DFT results

formula; symmetry; system; method; remark; result
intermetallic Na2MgSn; P63/mmc; +1% axial strain in the [0001] direction; PBEsol; without LO-TO splitting; ω_max(Γ) 210 cm^-1
Al4SSe2Te; R3m; -; PET-MAD-S 1.6+D3(BJ) (machine-learned potential); -; cell volume per atom 25.4 Å³/atom
Ge3PdPt3Si; Pm; -; MACE-MPA-0 (machine-learned potential); -; cell volume per atom 16.3 Å³/atom
GaAlO3; Cm; -; SCAN; -; average electron effective mass 0.33 m₀
tantalum ditelluride; R-3m; +3% axial strain in the [11-20] direction; r2SCAN+rVV10; -; "density of electronic states g(E) within roughly 0.2 eV on either side of the Fermi level 0.622 states/eV per atom; mean Fermi velocity ⟨vF⟩ 4.743 10⁵ m/s; energy relative to the unstrained structure 7.104 meV per atom; σ_uniaxial (tensile > 0) 2.648 GPa"
Sr3Tc2O8; R-3m; on the lattice of Sr3Mn2O8; HSE03; -; calculated bandgap 0.00 eV
hafnium platinum silicide HfPtSi; Pnma; -; PBEsol; -; "G_Hill 111.5 GPa; Young's modulus (Voigt–Reuss–Hill average) 283.5 GPa"
B5In3N8; P3m1; -; LDA; -; density of electronic states g(E) within roughly 0.4 eV on either side of the Fermi level 0.254 states/eV per atom